With transition-state theory on r2SCAN+rVV10 with PBEsol's prefactor, we obtain for a single Cu adatom at a close-packed step on vicinal Pd(100) (remark: this method missed its lab check on barriers; the slab's magnetism may be an artefact; the prefactor is assumed, and may be tenfold off) a k$_{ex}$,down per path (T = 25 °C) of 1.0 s⁻¹, a k$_{ex}$,down per path (T = 100 °C) of 340 s⁻¹, a k$_{ex}$,down per path (T = 250 °C) of 260000 s⁻¹ and a k$_{ex}$,down per path (T = 400 °C) of 1e+07 s⁻¹.